1. low-density amorphous InGaZnO4 (5.24 g/cm³), O atom (bonded to 1 In, 1 Ga and 1 Zn at 1.85 to 2.17 Å), non-defective cell, melt-quench realization 8: r²SCAN with semicore states (remark: such values missed their lab check; a learned potential made the glass) quadrupole coupling C_Q of ¹⁷O 4.58 MHz